{"compound": "Ag2CdSnS4", "space_group": "I-42m", "system": "Bi substituting for S, 1 in 16", "method": "PBEsol", "remark": "doubtful", "net spin moment of the cell [μB]": 0.407, "largest spin moment on one atom [μB]": 0.097}
{"compound": "MoCo2Al", "space_group": "P4/mmm", "system": "(110)-oriented surface, 5.7 Å film", "method": "EAM (force field)", "surface energy [J/m²]": 1.74}
{"compound": "manganese metal (Mn)", "space_group": "P63/mmc", "system": "(0001)-oriented surface, 9.9 Å film", "method": "PBEsol", "density of states within about 0.2 eV of the Fermi level [states/eV per atom]": 1.133}
{"compound": "Hf2RuGe2", "space_group": "P4/mbm", "system": "(100)-oriented surface, 12.8 Å film", "method": "PBEsol", "density of states within about 0.2 eV of the Fermi level [states/eV per atom]": 0.581}
{"compound": "HfZr2C3", "space_group": "I4/mmm", "system": "(001)-oriented surface, 13.9 Å film", "method": "PBEsol", "work function [eV]": 4.06}
{"compound": "V6MoRu", "space_group": "P4/mmm", "system": "Ta substituting for V (site 1 of 3), 1 in 24", "method": "PBEsol", "substitution energy [eV]": 0.37}
{"compound": "Al2PAs", "space_group": "P-6m2", "system": "Ge substituting for As, 1 in 9", "method": "PBEsol", "density of states within about 0.4 eV of the Fermi level [states/eV per atom]": 0.213}
{"compound": "In3S4", "space_group": "I41/amd", "system": "W at the In position (6-fold site), 1 in 12", "method": "r2SCAN", "density of states within about 0.4 eV of the Fermi level [states/eV per atom]": 0.276}
{"compound": "Zr2NiCu", "space_group": "P21/m", "system": "(001)-oriented surface, 17.8 Å film", "method": "HSE06", "work function [eV]": 2.92}
{"compound": "Au4CuGa", "space_group": "Cmmm", "system": "(010)-oriented surface, 5.4 Å film", "method": "PBEsol", "surface energy [J/m²]": 1.01}
{"compound": "Mg2NbRh4In", "space_group": "P4/mmm", "system": "Al substituting for In, 1 in 4", "method": "SG4", "substitution energy [eV]": -0.91}
{"compound": "trigonal dilithium hexafluorozirconate", "system": "(11-20)-oriented surface, 5.0 Å film", "method": "HSE06", "calculated smallest direct gap [eV]": 8.718}